First-principles data

Crystal  Case  Functional  Remark  Result
clean Si(001)-2×1  reaction SnCl4(g) → SnCl3* + Cl* (dissociative adsorption; the two halves go to the two atoms of one dimer) at whichever two nearby dimer atoms give the lowest path (bare Si and bare Si), 2.36 nm² cell  RPBE//r2SCAN+rVV10  not checked against measurements  product energy referenced to the separated reactants -2.42 eV
hydroxylated rutile SnO2(110), with 4.7 terminal OH and 4.7 bridging OH per nm²  reaction SiMe3(NMe2) → SiC5H15N(H)* (in which the surface's O-H bond parts, with what it took from the surface in brackets; SiMe3(NMe2) = (dimethylamino)trimethylsilane), 1.29 nm² cell, gas at 10 Pa  transition-state theory on r2SCAN+rVV10  this method missed its lab check on sticking probabilities; a lower, reacted state exists; no saddle was found; sensitive to the slab's thickness; the product can fall back, so it assumes a further step that takes 1 s; with estimated vibrations  log10 of the net rate per site in s⁻¹ at 150 °C, ignoring competing reactions -4.8; log10 of the net rate per site in s⁻¹ at 250 °C, ignoring competing reactions -6.8; log10 of the net rate per site in s⁻¹ at 350 °C, ignoring competing reactions -8.2; log10 of the net rate per site in s⁻¹ at 450 °C, ignoring competing reactions -9.2